{"formula": "NiZnTe", "sg": "P4/nmm", "xc": "HSE", "calculated band gap [eV]": 0.00}
{"formula": "In₅Sn", "sg": "C2", "xc": "MACE-MPA-0 (machine-learned potential)", "remark": "without LO-TO splitting", "highest zone-center phonon [cm-1]": 96}